DFT results

formula; space group; system; functional; remark; substitution energy E_sub [eV]
Ir1 N2; P2₁/c; Al replacing N (site 1 of 2), 1 in 24; r²SCAN; doubtful; 2.66